First-principles data

Task: estimate the DFT (LDA) result for Nb1 Se4 V1 (No. 6) (at the lattice parameters of NbMoSe4).
Answer: calculated band-gap energy 0.00 eV

Task: estimate the r2SCAN+D3(BJ) result for As4 Te3 (No. 166) (uniaxial [0001] strain of -1.5%).
Answer: calculated band-gap energy 0.00 eV